Simulation summary

Crystal & System & Method & Remark & Result \\
\hline
reaction W((CH3)3CN)* → W(CH3C(CH2)(CH3)N)* + H* on W(110) & - & harmonic transition-state theory on rev-vdW-DF2 & this method missed its lab check on barriers; the barrier may be far too high, as the path may not begin at the reactant's lowest pose & base-10 logarithm of the per-site reverse rate constant in s⁻¹ at 300 °C and unit coverages 0.0 \\
surface reaction CoH(PF₃)₂_ads → CoH(PF₃)_ads + PF₃_ads over Co(0001) & - & harmonic transition-state theory on r2SCAN+rVV10//rev-vdW-DF2 & the same calculation in rev-vdW-DF2 missed its lab check on barriers; a ligand is bound by another atom than usual; an earlier saddle may be higher; the saddle is mainly another motion than the bond's breaking & base-10 logarithm of the per-site reverse rate constant in s⁻¹ at 300 °C and unit coverages 6.1 \\
BBr₂* → BBr* + Br* on Mo(110) & - & harmonic transition-state theory on optB88-vdW//rev-vdW-DF2 & the same calculation in rev-vdW-DF2 missed its lab check on barriers; no saddle, as the path falls straight to the products; a reactant or product has no intact minimum & base-10 logarithm of the per-site reverse rate constant in s⁻¹ at 300 °C and unit coverages 2.9 \\
Al(CH₃)₂I* → Al(CH₃)₂* + I* on the Al-terminated Al₃Ti(110) surface & - & harmonic transition-state theory on RPBE//rev-vdW-DF2 & no saddle, as the path falls straight to the products; further bonds break past the saddle & base-10 logarithm of the per-site reverse rate constant in s⁻¹ at 300 °C and unit coverages 10.0; reactive sticking coefficient at 300 °C (log10) -2.6 \\
reaction Ti(CH3)2Cp2* → Ti(CH3)2(Cp)* + (Cp)* on Si-terminated C54-TiSi2(111) & - & harmonic transition-state theory on r2SCAN+rVV10//rev-vdW-DF2 & the same calculation in rev-vdW-DF2 missed its lab check on barriers; the surface itself rearranges; a much lower path may exist; DFT didn't follow the whole path & base-10 logarithm of the per-site reverse rate constant in s⁻¹ at 300 °C and unit coverages 3.5 \\
reaction Pt(CH3)(Cp)* → Pt(Cp)* + CH3* on Si-terminated PtSi(011) (axes b < a < c) & - & harmonic transition-state theory on rev-vdW-DF2 & this method missed its lab check on barriers; the saddle is mainly another motion than the bond's breaking & base-10 logarithm of the per-site reverse rate constant in s⁻¹ at 300 °C and unit coverages -1.0 \\
*RuO₂ → *RuO + *O on Ru(0001) predosed with carbon to 3.9 atoms nm⁻² & 1.02 nm² of surface per periodic cell & harmonic transition-state theory on optB88-vdW//rev-vdW-DF2 & the same calculation in rev-vdW-DF2 missed its lab check on clean surfaces' barriers; the layer rearranges into a higher form than its reference, and a lower one may exist; the search may have missed a lower arrangement of the layer & base-10 logarithm of the per-site reverse rate constant in s⁻¹ at 300 °C and unit coverages 9.3 \\
cleavage of hydrogen from surface-bound CH₂C, with CHC and H both staying adsorbed, on θ-CuAl₂(001) terminated by aluminum & - & harmonic transition-state theory on rev-vdW-DF2 & this method missed its lab check on barriers; the surface itself rearranges & base-10 logarithm of the per-site reverse rate constant in s⁻¹ at 300 °C and unit coverages 8.2 \\
step in which adsorbed RhCl(PF₃)₂ and adsorbed B react to give adsorbed Rh(PF₃)₂ and adsorbed BCl on Rh(211) & - & harmonic transition-state theory on optB88-vdW//rev-vdW-DF2 & the same calculation in rev-vdW-DF2 missed its lab check on barriers; the barrier may be far too high, as the path may not begin at the reactant's lowest pose; the path may not begin at the reactant's pose & base-10 logarithm of the per-site reverse rate constant in s⁻¹ at 300 °C and unit coverages -0.1 \\
reaction Mo((CH3)3CNH2)((CH3)3CN)N* → Mo((CH3)3CN)N* + (CH3)3CNH2* on Mo/N-terminated β-Mo2N(001) & - & harmonic transition-state theory on RPBE//rev-vdW-DF2 & the program warned about an electronic state & base-10 logarithm of the per-site reverse rate constant in s⁻¹ at 300 °C and unit coverages 6.7 \\
reaction Si3H8* → SiH3SiH2* + SiH3* on Si-terminated tetragonal MoSi2(112) precovered with 12.1 O per nm² & 1.24 nm² of surface per periodic cell & harmonic transition-state theory on RPBE//rev-vdW-DF2 & the surface itself rearranges; the layer has a lower arrangement that the search missed; may include a further rebuilding of the surface; a lower path, on which other bonds change too, may exist; only an estimate, as no saddle converged & base-10 logarithm of the per-site reverse rate constant in s⁻¹ at 300 °C and unit coverages 4.9 \\
the reaction Si2H6* → 2 SiH3* on Si-terminated ZrSi2(021) (axes c < a < b) & - & harmonic transition-state theory on r2SCAN+rVV10//rev-vdW-DF2 & the same calculation in rev-vdW-DF2 missed its lab check on barriers; DFT didn't follow the whole path & base-10 logarithm of the per-site reverse rate constant in s⁻¹ at 300 °C and unit coverages -5.5; reactive sticking coefficient at 300 °C (log10) -0.5 \\
reaction of adsorbed hfac with adsorbed NH₃ to give adsorbed Hhfac and adsorbed NH₂ on Ir(111) & Hhfac: hexafluoroacetylacetone (enol), hfac: hexafluoroacetylacetonate & harmonic transition-state theory on rev-vdW-DF2 & this method missed its lab check on barriers & base-10 logarithm of the per-site reverse rate constant in s⁻¹ at 300 °C and unit coverages 9.5 \\
the reaction RuCl4* + AlH3* → AlH3Cl* + RuCl3* on Al-terminated RuAl(100) & - & harmonic transition-state theory on RPBE//rev-vdW-DF2 & a bond is so stretched that an adsorbate may be little more than its pieces & base-10 logarithm of the per-site reverse rate constant in s⁻¹ at 300 °C and unit coverages -0.8 \\
elementary step Si₂H₆_ads → 2 SiH₃_ads at the Si-terminated tetragonal WSi₂(112) surface & - & harmonic transition-state theory on RPBE//rev-vdW-DF2 & - & base-10 logarithm of the per-site reverse rate constant in s⁻¹ at 300 °C and unit coverages -6.6; reactive sticking coefficient at 300 °C (log10) -11.4 \\
reaction TiBr4* + SiH3* → TiBr3* + SiH3Br* on Si-terminated TiSi(210) (axes b < c < a) & - & harmonic transition-state theory on rev-vdW-DF2 & this method missed its lab check on barriers & base-10 logarithm of the per-site reverse rate constant in s⁻¹ at 300 °C and unit coverages 5.2 \\